crystal  system  theory  remark  initial-state In 1s binding-energy shift (relative to its element's mean in the defect-free film) [eV]  initial-state In 1s binding-energy shift (relative to the same atom without the defect) [eV]
InGaZnO₄ (amorphous)  In atom (bonded to 6 O; to 5 O without the defect; 2.88 Å from the defect) at interstitial H (charge -1; as a hydroxyl; nearest metals Zn at 2.4 Å, Zn at 2.6 Å, In at 2.8 Å, In at 2.8 Å and In at 2.9 Å)  r²SCAN  not checked against measurements; a learned potential made the glass; it may ionize in a larger cell; metals trap two of the electrons, and in HSE06 such forms are almost never as stable as charge +1; without the cell's charged background, about 0.2 eV higher per unit of positive charge; with the core hole its sign may differ  0.29  -0.20